Calculated properties

[r2SCAN] a-InGaZnO₄ obtained at a quenching rate of 270 K ps⁻¹, O atom (bonded to 2 In, 1 Ga and 1 Zn; 3.50 Å from the defect) at an O vacancy (charge +2; the missing O was bonded to 3 In and 1 Zn; nearest metals In at 1.8 Å, Zn at 2.2 Å, In at 2.4 Å, In at 2.6 Å and Zn at 3.3 Å) (remark: such values missed their lab check; a learned potential made the glass; includes a lasting rearrangement of the glass): quadrupole coupling C_Q of ¹⁷O = 3.89 MHz, field-gradient asymmetry η = 0.03